α-aluminium oxide [R3̄c], gallium dopant on an aluminum site complexed with a fluorine dopant on an oxygen site, charge 0, spin 1/2, about C1 symmetry, nucleus: Ga with 5 O at 1.93 to 2.25 Å, part of the defect and with the most spin | HSE06 (remark: this charge is never the stable one; the isotropic part lacks core polarization) | principal value of A(⁶⁹Ga) closest to zero: 7415 MHz | ⁶⁹Ga A-tensor eigenvalue of intermediate magnitude: 7417 MHz | ⁶⁹Ga principal hyperfine coupling constant (largest in magnitude): 7579 MHz